Simulation summary

α-cristobalite SiO2(101) with 4.9 single silanols per nm², reaction O-Si(nPr)(OMe)2* + H2O → O-Si(OH)(OMe)2* + C3H8 (co-reactant's ligand exchange; following O-H* + Si(nPr)(OMe)3 → O-Si(nPr)(OMe)2* + MeOH; the grafted Si is bonded to one O of the surface), 1.63 nm² cell by transition-state theory on ωB97M-V//r2SCAN+rVV10 with a CCSD(T) cluster correction (remark: r2SCAN+rVV10 missed its lab check on barriers; a higher saddle may lie on the way) => log10(rate/s⁻¹) per free site from the gas at 1 Torr, 100 °C -24.6, log10(rate/s⁻¹) per free site from the gas at 1 Torr, 200 °C -19.0, log10(rate/s⁻¹) per free site from the gas at 1 Torr, 300 °C -15.3, log10(rate/s⁻¹) per free site from the gas at 1 Torr, 400 °C -12.7, log10(k/s⁻¹) from the adsorbed state at 100 °C -20.6, log10(k/s⁻¹) from the adsorbed state at 200 °C -13.6
Si(100)-(2×1), with one Cl on each dimer atom, etch step (*Si)GeCl3 + HCl(g) → *SiH + GeCl4(g) (HCl breaking the last Ge-Si back bond; once the site has reacted with 2 Cl2; Ge in place of the reacting Si atom), 1.18 nm² cell by transition-state theory on HSE06-D3(BJ)//r2SCAN+rVV10 (remark: r2SCAN+rVV10 missed its lab check on barriers; includes the strain of a crowded layer) => log10(rate/s⁻¹) per free site, from the gas at 1 Torr and 25 °C -0.4, log10(rate/s⁻¹) per free site, from the gas at 1 Torr and 250 °C 1.5, log10(rate/s⁻¹) per free site, from the gas at 1 Torr and 600 °C 2.7, log10 of the unimolecular rate constant in s⁻¹ at 25 °C, intermediate to transition state -0.4, log10 of the unimolecular rate constant in s⁻¹ at 250 °C, intermediate to transition state 4.4, log10 of the unimolecular rate constant in s⁻¹ at 600 °C, intermediate to transition state 6.9
adsorbate-free Si(001)-(2×1), reaction SnH4(g) → SnH3* + H* (dissociative adsorption) at neighbouring atoms of two dimers in one row (bare Ge and bare Ge), cell cross-section 2.36 nm² parallel to the surface by transition-state theory on rev-vdW-DF2//r2SCAN+rVV10 (remark: r2SCAN+rVV10 missed its lab check on barriers; a barrierless path may exist; a state with two lone dangling bonds may have a lower, spin-polarized form) => log10(rate/s⁻¹) per free site from the gas at 1 Torr, 400 °C 4.0, log10(rate/s⁻¹) per free site from the gas at 1 Torr, 600 °C 3.7, log10(rate/s⁻¹) per free site from the gas at 1 Torr, 800 °C 3.5, log10(rate/s⁻¹) per free site from the gas at 1 Torr, 1000 °C 3.4, log10(k/s⁻¹) from the adsorbed state at 400 °C 10.5, log10(k/s⁻¹) from the adsorbed state at 600 °C 10.8
Ge(100)-(2×1), with one H on each dimer atom, etch step (*Ge)2(*GeH)GeH + CF2(g) → (*Ge)(*GeH)GeH-CF2-*Ge (CF2 inserting into the Ge-Ge back bond), 1.28 nm² cell by transition-state theory on rev-vdW-DF2//r2SCAN+rVV10 (remark: r2SCAN+rVV10 missed its lab check on barriers) => log10(r/s⁻¹) for barrier crossing per vacant site from the gas at 1 Torr and 25 °C -3.1, log10(r/s⁻¹) for barrier crossing per vacant site from the gas at 1 Torr and 250 °C -1.4, log10(r/s⁻¹) for barrier crossing per vacant site from the gas at 1 Torr and 600 °C -0.3, log10(k/s⁻¹) for barrier crossing from the adsorbed state at 25 °C 5.1, log10(k/s⁻¹) for barrier crossing from the adsorbed state at 250 °C 7.6
diamond(111), with one H on each top C atom, reaction C-H* + MoO2Cl2 → C-MoO2Cl* + HCl (ligand exchange on a hydrogen-ended surface), cell cross-section 0.88 nm² parallel to the surface by transition-state theory on RPBE//r2SCAN+rVV10 (remark: not checked against measurements) => log10(rate/s⁻¹) per free site from the gas at 1 Torr, 100 °C -51.8, log10(rate/s⁻¹) per free site from the gas at 1 Torr, 200 °C -40.5, log10(rate/s⁻¹) per free site from the gas at 1 Torr, 300 °C -33.1, log10(rate/s⁻¹) per free site from the gas at 1 Torr, 400 °C -27.8
a-InGaZnO4 surface, OH coverage 6.9 nm⁻², reaction O-AlMe(OiPr)* + H2O → O-Al(OH)(OiPr)* + CH4 (co-reactant's ligand exchange; following O-H* + AlMe2(OiPr) → O-AlMe(OiPr)* + CH4; the grafted Al is bonded to two O of the surface), cell cross-section 1.16 nm² parallel to the surface by transition-state theory on HSE06-D3(BJ)//r2SCAN+rVV10 (remark: r2SCAN+rVV10 missed its lab check on barriers; one patch of a glass that a learned potential made) => log10(rate/s⁻¹) per free site from the gas at 1 Torr, 100 °C -4.5, log10(rate/s⁻¹) per free site from the gas at 1 Torr, 200 °C -3.2, log10(rate/s⁻¹) per free site from the gas at 1 Torr, 300 °C -2.3, log10(rate/s⁻¹) per free site from the gas at 1 Torr, 400 °C -1.6, log10(k/s⁻¹) from the adsorbed state at 100 °C -4.4, log10(k/s⁻¹) from the adsorbed state at 200 °C -0.9
fluorinated m-HfO2(-111) with 18.3 F/nm², ligand transfer F* + SiCl2(CH3)2 → Cl* + SiFCl(CH3)2, which hands Cl to a top Hf atom (originally bonded to 5 F and 3 O), simulation cell with a 1.31 nm² cross-section parallel to the surface by transition-state theory on ωB97M-V//r2SCAN+rVV10 (remark: r2SCAN+rVV10 missed its lab check on barriers; a lower path may exist; the starting site has a lower form; the surface is metastable, as it has a lower form) => log10(rate/s⁻¹) per free site, from the gas at 1 Torr and 150 °C -9.6, log10(rate/s⁻¹) per free site, from the gas at 1 Torr and 250 °C -7.7, log10(rate/s⁻¹) per free site, from the gas at 1 Torr and 350 °C -6.4, log10(k/s⁻¹) from the adsorbed state at 150 °C -4.2, log10(k/s⁻¹) from the adsorbed state at 250 °C -1.2, log10(k/s⁻¹) from the adsorbed state at 350 °C 0.9
Si3N4(0001) (β phase) covered by NH2 at 6.0 per nm² and NH at 6.0 per nm², etch step (*N)2(*NH)SiF + H2O(g) → (*N)(*NH)SiF(OH) + *NH (H2O breaking the Si-N back bond (to *N)), simulation cell with a 1.50 nm² cross-section parallel to the surface by transition-state theory on HSE06-D3(BJ)//r2SCAN+rVV10 (remark: r2SCAN+rVV10 missed its lab check on barriers; a lower path may exist) => log10(rate/s⁻¹) per free site, from the gas at 1 Torr and 25 °C -34.4, log10(rate/s⁻¹) per free site, from the gas at 1 Torr and 250 °C -19.0, log10(rate/s⁻¹) per free site, from the gas at 1 Torr and 600 °C -10.6, log10(k/s⁻¹) from the adsorbed state at 25 °C -30.8, log10(k/s⁻¹) from the adsorbed state at 250 °C -12.9, log10(k/s⁻¹) from the adsorbed state at 600 °C -3.4
H-covered (0001) surface of GaN, reaction GeH4(g) + H* → GeH3* + H2(g) (exchange with a surface group; the molecule's H atom bonds to the surface group's H atom, and the rest of the molecule stays on the surface) at a surface Ga atom, three-quarters of the surface atoms H-terminated, A = 1.05 nm² per cell by transition-state theory on RPBE//r2SCAN+rVV10 (remark: not checked against measurements) => log10(rate/s⁻¹) per free site from the gas at 1 Torr, 700 °C -3.9, log10(rate/s⁻¹) per free site from the gas at 1 Torr, 900 °C -2.5, log10(rate/s⁻¹) per free site from the gas at 1 Torr, 1100 °C -1.5
bare AlN(10-10), etch step CH3Cl(g) → CH3 (on 1 Al and 1 N) + Cl (on 1 Al) (CH3Cl breaking its C-Cl bond), 0.93 nm² cell by transition-state theory on RPBE//r2SCAN+rVV10 (remark: not checked against measurements) => log10(r/s⁻¹) for barrier crossing per vacant site from the gas at 1 Torr and 250 °C -7.2, log10(r/s⁻¹) for barrier crossing per vacant site from the gas at 1 Torr and 600 °C -3.2, log10(k/s⁻¹) for barrier crossing from the adsorbed state at 25 °C -9.7, log10(k/s⁻¹) for barrier crossing from the adsorbed state at 250 °C -0.2, log10(k/s⁻¹) for barrier crossing from the adsorbed state at 600 °C 4.9
amorphous Si2N2O with NH2, OH and NH surface densities of 1.7, 3.4 and 3.4 nm⁻², respectively, etch step (*NH)(*O)SiF2 + H2O(g) → (*NH)SiF2(OH) + *OH (H2O breaking the Si-O back bond; once the site has reacted with 1 HF), at the Si that starts bonded to F at 1.58, F at 1.60, O at 1.62 and N at 1.68 Å, whose 1.62 Å bond breaks, 1.18 nm² cell by transition-state theory on RPBE//r2SCAN+rVV10 (remark: r2SCAN+rVV10 missed its lab check on barriers; a higher saddle may lie on the way; its edge-sharing tetrahedra may be unusually reactive; one patch of a glass that a learned potential made; one site of one small amorphous model; the surface is metastable, as it has a lower form) => log10(r/s⁻¹) for barrier crossing per vacant site from the gas at 1 Torr and 25 °C -27.2, log10(r/s⁻¹) for barrier crossing per vacant site from the gas at 1 Torr and 250 °C -14.9, log10(r/s⁻¹) for barrier crossing per vacant site from the gas at 1 Torr and 600 °C -8.2, log10(k/s⁻¹) for barrier crossing from the adsorbed state at 25 °C -18.8
uncovered Si0.75Ge0.25(001) growth surface with 2×1 surface symmetry, reaction GeH4(g) → GeH3* + H* (dissociative adsorption) at the two atoms of one dimer (bare Si and bare Si), cell cross-section 2.41 nm² parallel to the surface by transition-state theory on HSE06-D3(BJ)//r2SCAN+rVV10 (remark: r2SCAN+rVV10 missed its lab check on barriers; one random arrangement of the alloy) => log10(rate/s⁻¹) per free site from the gas at 1 Torr, 400 °C 3.5, log10(rate/s⁻¹) per free site from the gas at 1 Torr, 600 °C 3.4, log10(rate/s⁻¹) per free site from the gas at 1 Torr, 800 °C 3.4, log10(rate/s⁻¹) per free site from the gas at 1 Torr, 1000 °C 3.4, log10(k/s⁻¹) from the adsorbed state at 400 °C 8.5, log10(k/s⁻¹) from the adsorbed state at 600 °C 9.4